Calculated properties

Formula & Space group & System & Method & Result & observed \\
\hline
bcc tungsten & - & - & DFT-PBE & lattice constant a 3.183 Å; density 18.94 g/cm³; mean distance to the nearest neighbour 2.756 Å; shortest distance from W to its first shell of neighbours 2.756 Å; longest distance from W to its first shell of neighbours 2.756 Å & a = 3.16 Å (bcc, pyrolytic deposit), density 19.25 g/cm³ (near STP) \\
S1 Se3 Zr2 & Cm & -0.5% isotropic strain within the (100) plane & PBE+D3(BJ) & lattice constant a 13.54 Å; lattice constant b 3.690 Å; lattice constant c 6.380 Å; density 5.330 g/cm³; mean distance to the nearest neighbour 2.610 Å; shortest distance from Zr to its first shell of neighbours 2.546 Å & - \\
Bi2TiAlO6 & Amm2 & - & DFT-PBEsol & lattice constant a 7.726 Å; lattice constant b 5.479 Å; lattice constant c 5.593 Å; density 8.260 g/cm³; mean distance to the nearest neighbour 1.958 Å; shortest distance from O to its first shell of neighbours 1.871 Å & - \\
Co1 Fe1 Ni2 & Pmm2 & uniaxial [001] strain of +1% & DFT-PBE & lattice constant a 2.506 Å; lattice constant b 3.492 Å; lattice constant c 5.127 Å; density 8.593 g/cm³; mean distance to the nearest neighbour 2.485 Å; shortest distance from Ni to its first shell of neighbours 2.470 Å & - \\
N6 Nb2 Ti3 V1 & Amm2 & - & DFT-r2SCAN & lattice constant a 5.280 Å; lattice constant b 2.923 Å; lattice constant c 15.17 Å; density 6.586 g/cm³; mean distance to the nearest neighbour 2.122 Å; shortest distance from V to its first shell of neighbours 2.096 Å & - \\
Rb2Ag4Co2O5 & P21/c & - & PBE+U & lattice constant a 7.838 Å; lattice constant b 6.780 Å; lattice constant c 12.59 Å; β of the conventional cell 121.1 ° & - \\
Al1 Cd1 In1 Te4 & I-4 & at 3 GPa & DFT-PBEsol & lattice constant a 5.969 Å; lattice constant c 11.91 Å; density 5.984 g/cm³; mean distance to the nearest neighbour 2.652 Å; shortest distance from Cd to its first shell of neighbours 2.776 Å; longest distance from Cd to its first shell of neighbours 2.776 Å & - \\
I2 Mg1 O6 & P3 & - & PBE+D3(BJ) & lattice constant a 5.587 Å; lattice constant c 4.706 Å; density 4.883 g/cm³; mean distance to the nearest neighbour 1.868 Å; shortest distance from O to its first shell of neighbours 1.837 Å; longest distance from O to its first shell of neighbours 2.083 Å & - \\
C1 N1 Ti2 & R-3m & -2% isotropic strain within the (0001) plane & DFT-PBE & lattice constant a 2.975 Å; lattice constant c 30.10 Å; density 5.259 g/cm³; mean distance to the nearest neighbour 2.113 Å; shortest distance from N to its first shell of neighbours 2.110 Å; longest distance from N to its first shell of neighbours 2.146 Å & - \\
FeCoB2 & Pmn21 & - & DFT-PBE & lattice constant a 2.991 Å; lattice constant b 5.317 Å; lattice constant c 3.959 Å; density 7.196 g/cm³; mean distance to the nearest neighbour 1.960 Å; shortest distance from Fe to its first shell of neighbours 2.127 Å & - \\
HfTiO4 & Pmn21 & at 4 GPa & DFT-PBE & lattice constant a 3.105 Å; lattice constant b 9.420 Å; lattice constant c 4.702 Å; density 7.011 g/cm³; mean distance to the nearest neighbour 1.992 Å; shortest distance from Ti to its first shell of neighbours 1.938 Å & HfTiO4 (Pbcn) at ambient pressure: density 7.21 g/cm³ \\
Sn1 Te4 Zr1 & P2/m & uniaxial [001] strain of +2% & PBE+D3(BJ) & lattice constant a 6.286 Å; lattice constant b 3.905 Å; lattice constant c 7.498 Å; density 6.500 g/cm³; mean distance to the nearest neighbour 2.909 Å; shortest distance from Te to its first shell of neighbours 2.888 Å & - \\